* amorphous InGaZnO4 of low density (4.75 g/cm³), O atom (bonded to 1 In, 1 Ga and 1 Zn; 3.59 Å from the defect) at an O vacancy (charge +2; the missing O was bonded to 2 In and 1 Zn; nearest metals Zn at 2.4 Å, Zn at 2.8 Å, In at 2.9 Å, Ga at 3.9 Å and Zn at 4.0 Å): HSE06 on r2SCAN geometries (remark: such values missed their lab check; a learned potential made the glass; includes a lasting rearrangement of the glass) C_Q (e²qQ/h) of ¹⁷O 6.35 MHz